DFT results

With r2SCAN, we obtain for brownmillerite-type Sr2Co2O5 (Ima2) (remark: the magnetic order is undecided) a net spin moment of 0.10 Bohr magnetons per atom.